Calculated properties

| Compound | Space group | Case | Theory | Remark | Result |
|---|---|---|---|---|---|
| Al6Zn2Sr | P4/mmm | - | r²SCAN | doubtful | density of states within about 0.4 eV of the Fermi level 0.382 states/eV per atom |
| Mg2ZnN2 | C2/m | (100) surface, 18.5 Å film | BEEF-vdW | - | computed smallest direct gap 0.850 eV |
| Zr2Cr3Si | P63/mmc | neutral Si vacancy, 36-atom cell | GGA-PBEsol | - | density of states within about 0.4 eV of the Fermi level 0.991 states/eV per atom |
| BiSn2In9 | P4/mmm | V_In^{0} (site 4 of 4), 24-atom cell, from the pure elements | HSE | doubtful: it includes the strain energy of another functional's geometry | defect formation energy 0.21 eV |
| RhLaBa2 | P4/nmm | (100) surface, 10.2 Å film | vdW-DF-cx | - | work function 1.02 eV |
| scandium aluminate | - | slab cut parallel to the (010) plane, about 8 Å thick (on the ordered crystal's own axes), with Y for the outermost Sc | HSE | - | ionization energy 5.73 eV |
| InPdLa | P31m | V_La^{0}, 27-atom cell, from the pure elements | PET-OMat-S (machine-learned potential) | - | defect formation energy 2.74 eV |
| VCu3STe3 | R3m | - | GGA-PBEsol | doubtful | mean electronic relative permittivity 11.33; long-wavelength refractive index (mean over directions) 3.366 |
| Cu6InO8 | Fm-3m | C substituting for O, 3.12% C | HSE12 | doubtful: the k-mesh, or the interpolation on it, may be too coarse | density of states within about 0.4 eV of the Fermi level 0.246 states/eV per atom |
| ZnAu4LaMg2 | R-3m | - | r2SCAN+D3(BJ) | - | volume 19.7 Å³/atom |
| HfCuP2 | P4/nmm | Zn_Cu, 1 in 8 | HSE | - | substitution energy 0.94 eV |
| NiMgSi3 | C2/m | - | PBEsol+DMFT | - | largest lasting moment of a d shell in the paramagnet 0.019 μB; largest instantaneous moment of a d shell 0.922 μB |
| Y2ScTe2 | P4/mbm | - | HSE | doubtful: it includes the strain energy of another functional's geometry | energy of formation -1.14 eV/atom |
| PtGeTe | P213 | V_Ge^{0}, 24-atom cell | HSE | - | computed widest gap near the Fermi level 0.429 eV; computed gap between filled and empty levels 0.429 eV |
| Ag5Pt7 | P2/m | (100) surface, 5.9 Å film | r2SCAN+SOC | - | work function 5.16 eV |
| AlGaSrSe4 | P4/nbm | (100) surface, 11.5 Å film | r2SCAN+D3(BJ)-ATM | - | electron affinity 3.72 eV |
| TiZr2HfN4 | P4mm | (110) surface, 11.2 Å film | r2SCAN+SOC | - | work function 2.23 eV |
| Ta2WCu | - | (110) film, about 9 Å thick, with Ag for the outermost Cu | HISS | - | density of states within about 0.2 eV of the Fermi level 0.580 states/eV per atom |
| KNa2Cu3P2 | R-3m | Ag substituting for Cu, 1 in 12 | LDA | doubtful: it includes the strain energy of another functional's geometry | substitution energy 0.18 eV |
| IrMo | P4/mmm | - | r²SCAN | - | density of states within about 0.2 eV of the Fermi level 0.472 states/eV per atom; mean Fermi velocity 7.737 10⁵ m/s |
| Co7Ti4Ge6 | Im-3m | Sc_Ti, 1 in 8 | HSE12s | - | density of states within about 0.4 eV of the Fermi level 0.631 states/eV per atom |
| RhSe2O8 | C2/m | - | rev-vdW-DF2 | - | energy of formation -0.55 eV/atom |
| PbSi3C2Ge2 | Fmm2 | - | GFN1-xTB (tight binding) | - | volume 17.8 Å³/atom |
| SnSr2Ba3S6 | C2 | - | r²SCAN | doubtful | hole mass (harmonic mean over directions) 1.358 m_e |